{"compound": "Sb2S3", "space_group": "P2_1/m, No. 11", "experiment": "Sb2S3 (amorphous, orange): formation enthalpy -147.3 kJ/mol, or -0.3053 eV/atom (298 K)", "method": "r2SCAN+rVV10", "E_form [eV atom⁻¹]": -0.29}
{"compound": "Rb2Ac2SeS3", "space_group": "R3m, No. 160", "method": "r2SCAN+rVV10", "crystallographic density D_x [g/cm3]": 4.99, "ΔE vs. competing phases [meV per atom]": 3, "atomization energy per atom [eV atom⁻¹]": 4.82}
{"compound": "HfOsSi", "space_group": "Ima2, No. 46", "method": "r²SCAN", "E_form [eV atom⁻¹]": -0.91}
{"compound": "Sr2GaAsO6", "space_group": "Fm-3m, No. 225", "method": "HSE", "calculated lowest direct bandgap [eV]": 2.00}